Crystal, Case, Method, Result
gaseous [In(tBu)3]2, -, PBE0-D3(BJ), shortest In-C distance (centre to ligand) 2.219 Å; longest In-C distance (centre to ligand) 2.229 Å; intrinsic atomic orbital charge on the central In 0.78 e; Bader charge on the central In 1.17 e; distance between the two central atoms 5.195 Å
gaseous In(MeCp)Me2⁻, "doublet, rearranged, anion of: dimethyl(methylcyclopentadienyl)indium", ωB97X-D3(BJ), shortest In-C distance 2.196 Å
gaseous In(tBu)3⁺, "doublet, cation of: tris(tert-butyl)indium", ωB97X-D3(BJ), shortest In-C distance (center to ligand) 2.153 Å; longest In-C distance (center to ligand) 2.542 Å; smallest C-In-C angle 108 degrees; largest C-In-C angle 144 degrees
gaseous [InMe2Et]2, -, PBE0-D3(BJ), shortest In-C distance (centre to ligand) 2.156 Å; longest In-C distance (centre to ligand) 2.683 Å; intrinsic atomic orbital charge on the central In 0.91 e; Bader charge on the central In 1.24 e; distance between the two central atoms 3.066 Å
gaseous InMe2(CH2Ph)⁻, "doublet, anion of: (benzyl)dimethylindium", ωB97X-D3(BJ), shortest In-C distance (center to ligand) 2.218 Å; longest In-C distance (center to ligand) 2.279 Å; smallest C-In-C angle 106 degrees; largest C-In-C angle 111 degrees
gaseous In(C5Me5)Me2⁺, "doublet, cation of: dimethyl(pentamethylcyclopentadienyl)indium", ωB97X-D3(BJ), shortest In-C distance (center to ligand) 2.107 Å; longest In-C distance (center to ligand) 2.968 Å; C-In-C angle 146 degrees; smallest C-In-C5Me5 angle 98 degrees; largest C-In-C5Me5 angle 116 degrees
gaseous InMe2(iPr)⁻, "doublet, anion of: isopropyldimethylindium", ωB97X-D3(BJ), shortest In-C distance (center to ligand) 2.230 Å; longest In-C distance (center to ligand) 2.242 Å; smallest C-In-C angle 106 degrees; largest C-In-C angle 109 degrees
gaseous In(allyl)3, -, PBE0-D3(BJ), shortest In-C distance (centre to ligand) 2.192 Å; longest In-C distance (centre to ligand) 3.694 Å; intrinsic atomic orbital charge on the central In 0.97 e; Bader charge on the central In 1.21 e